DFT results

Ca2Au2CoNiP4 in C222 by r²SCAN (remark: without LO-TO splitting) -> top zone-centre optical mode 412 1/cm
Hg₃ZnSTe₃ in R3m, (112̄0) plane strained biaxially by -1.2% by Stillinger-Weber (force field) (remark: without LO-TO splitting) -> top zone-centre optical mode 386 1/cm